Calculated properties

With PBEsol, we obtain for HfNi6Si6 (space group P6/mmm) a density of states N(E) averaged over approximately EF ± 0.4 eV of 0.539 states/eV per atom, a Hill-averaged shear modulus GH of 95.05 GPa, a Hill Young's modulus EH of 245.9 GPa, an elastic stiffness c11 of 290.0 GPa, an elastic stiffness c12 of 144.5 GPa and an elastic stiffness c13 of 118.4 GPa. Calculations on a (001) thin film of Ca2In2Bi3 (about 10 Å thick ({0001} on the underlying hexagonal axes), with Tl for the outermost In) with r2SCAN yield a work function Φ of 3.89 eV. Calculations on Pb substituting for Y (Pb_Y) in 2H-YCuO2 (space group P6_3/mmc) (1 in 8) with r²SCAN+rVV10 (remark: doubtful) yield a total magnetization of the cell of 0.125 μB and a largest atomic spin magnetic moment of 0.017 μB. With optB86b-vdW, we obtain for Pt2Sn3 (space group P6_3/mmc) a density of states N(E) averaged over approximately EF ± 0.4 eV of 0.336 states/eV per atom. With HSE06, we obtain for As substituting for Se in Ba2RuO2Se2 (space group C2/m) (12.5% As) a total magnetization of the cell of 7 μB and a largest atomic spin magnetic moment of 1.597 μB. Calculations on a neutral Fe vacancy in Y3Fe2Co6Ni (space group C2/m) (36-atom cell, from the pure elements) with SevenNet-0 (machine-learned potential) yield a formation energy of 1.08 eV. Calculations on the (001) surface of Ca2Pd6Sb (space group C2/m) (12.1 Å film) with r2SCAN yield a density of states N(E) averaged over approximately EF ± 0.2 eV of 0.422 states/eV per atom. With PBEsol+DMFT, we obtain for a neutral C vacancy (V_C) (site 1 of 4) in Hf6NbC7 (space group R-3m) (42-atom cell) a largest persistent d-electron local moment in the paramagnet of 0.090 μB and a maximum instantaneous local moment of a d shell of 1.659 μB.